When cubic ZrAuIn (F$\bar{4}$3m) (-2.25% biaxial strain in the (111) plane) is calculated with r²SCAN, the a is 6.412 Å, the density is 10.17 g/cm^3, the average nearest-neighbor distance is 2.761 Å, the smallest first-neighbour distance of indium is 2.762 Å, the distance from In to its farthest first-shell neighbor is 2.820 Å and the strain perpendicular to the (111) plane is 1.741 %.
When monoclinic CsSnF$_{2}$Br (Cm) (+1.5% uniaxial strain along [010]) is calculated with PBEsol, the a is 7.007 Å, the b is 7.239 Å, the c-axis lattice parameter is 6.003 Å, the density is 4.088 g/cm^3, the average nearest-neighbor distance is 2.407 Å and the smallest first-neighbour distance of tin is 2.059 Å.
When tetragonal K$_{4}$GaBr$_{5}$ (I4) is calculated with HSE06, the a is 10.45 Å, the c-axis lattice parameter is 6.640 Å, the density is 2.868 g/cm^3 and the average nearest-neighbor distance is 3.192 Å.
We ran r²SCAN on BaIn2Ga2 (I4/mmm) (+2.4% biaxial strain in the (110) plane) and found that its a is 4.812 Å, its c-axis lattice parameter is 11.57 Å, its density is 6.282 g/cm^3, its average nearest-neighbor distance is 2.912 Å, its smallest first-neighbour distance of barium is 3.582 Å and its distance from Ba to its farthest first-shell neighbor is 3.763 Å.